Simulation summary

According to r2SCAN meta-GGA, an iodine interstitial defect (Iᵢ) in RuSi [Pm3̄m, #221] (most stable configuration, I on the site of a displaced Si atom, 8 Ru and 7 Si neighboring I, host Si left off lattice positions) has a shortest I-Ru distance of 2.64 Å, a shortest I-Si distance of 2.89 Å and a distance of I from the nearest ideal Si site (a vacated one) of 0.12 Å.